First-principles data

CaGeIr₂Ti (I-4m2); DFT-HSE06; calculated band gap 0.00 eV